| Formula | Space group | Case | Theory | Density of states within about 0.2 eV of the Fermi energy [states/eV per atom] | Energy relative to the unstrained structure [meV atom⁻¹] | σ_uniaxial (tensile > 0) [GPa] |
|---|---|---|---|---|---|---|
| Ti3AlB | Pm-3m, No. 221 | under uniaxial strain of -3.6% in the [110] direction, other dimensions fixed | DFT-PBE | 0.594 | 17.55 | -10.33 |